r2SCAN ΔSCF on HSE06 geometries predicts that an O atom (bonded to 1 O at 1.46 Å and 2 Hf at 2.25 to 2.29 Å; bonded to the added O; 1.9 Å into the amorphous HfO2 from the interface) at interstitial O (charge 0; 0.5 Å into the amorphous HfO2 from the interface) in a stack of amorphous HfO2 on amorphous InGaZnO4 (remark: atoms' shifts narrowly missed their lab check; one small model of the interface) has a XPS binding-energy shift of O 1s from the same atom's defect-free value of 2.44 eV. HISS gives a regular Si atom (as a self-trapping site) near the interface of SiO2 on Si(001) (2.3 Å into the amorphous SiO2 from interface 2, at a site bonded to 4 O) (remark: one site in one model; shallow levels aren't counted) a defect charge stable across the Si bandgap of 0.00 e. r2SCAN with semicore states predicts that an O atom (bonded to 1 In and 2 Zn at 1.94 to 2.09 Å) in amorphous 1:1:2 indium-gallium-zinc oxide (melt-quench model no. 7, without defects) (remark: such values missed their lab check; a learned potential made the glass; the sign means little, as η is near 1) has an oxygen-17 quadrupolar coupling C_Q of 4.33 MHz. r2SCAN meta-GGA gives an O atom (bonded to 2 In and 1 Ga; to 3 In and 1 Ga without the defect; 2.25 Å from the defect) at an O vacancy (charge +2; the missing O was bonded to 3 In and 1 Zn; nearest metals Zn at 2.1 Å, In at 2.2 Å, In at 2.4 Å, In at 2.6 Å and In at 3.5 Å) in amorphous 2:1:3 indium-gallium-zinc oxide (remark: not checked against measurements; a learned potential made the glass; includes a lasting rearrangement of the glass; without the cell's charged background, about 0.2 eV higher per unit of positive charge; with the core hole its sign may differ) a ΔEB(O 1s, initial state) with respect to the pristine-film O average of 0.10 eV and an O 1s binding energy shift in the initial-state approximation, relative to the same atom without the defect of 0.32 eV. r2SCAN meta-GGA gives N diffusion along the coincidence interface of Cu(111) with N-terminated TiN(111) (surface cell ratio 4:3, misorientation 30°, ε1 = -2.4% and ε2 = -2.4% in TiN) (remark: this method missed its lab check; an idealized interface) a substitutional nitrogen energy relative to the most stable nitrogen state there of 0.16 eV and an energy penalty for interstitial occupancy by N relative to its most stable state there of 0.00 eV. r2SCAN+rVV10 predicts that the reaction Zr* + 4 F* + 4 CF3COOH(g) → Zr(CF3COO)4(g) + 4 HF(g) at the added Zr atom (originally bonded to 6 F) on β-ZrF4(100) with one additional formula unit of ZrF4 (in-plane supercell area: 1.54 nm2) (remark: this method missed its lab check on which materials etch) has an overall reaction energy per atom removed of 2.79 eV. r2SCAN meta-GGA gives H trapped at a vacancy of Nb in NbB2 (P6/mmm) (H next to 1 B) (remark: the real crystal is probably full of vacancies, unlike this ideal one; rough, from a coarse k-mesh) an Ω_rel of -3.2 Å3. DD-RSH-CAM + a hydrogenic model with r2SCAN's band mass predicts that a tellurium-for-antimony substitution in tetragonal GaAlSb2 (P-4m2, No. 115) (ordered alloy) (remark: spin-orbit coupling matters here, and is left out; this method missed its lab check) has a (0/1+) thermodynamic transition level above the valence band edge of 1.15 eV and a (0/1+) thermodynamic transition level below the conduction band edge of 0.01 eV.